{"compound": "Nb4AlSnC2", "space_group": "P-6m2", "method": "r2SCAN", "bulk modulus [GPa]": 174}
{"compound": "pyrite-type rhodium ditelluride", "method": "PBEsol", "bulk modulus [GPa]": 114}
{"compound": "Be1 Pd2", "space_group": "I4/mmm", "method": "PBEsol", "bulk modulus [GPa]": 195}
{"compound": "Ag1 Bi1 O2", "space_group": "P21/m", "method": "r2SCAN", "bulk modulus [GPa]": 45}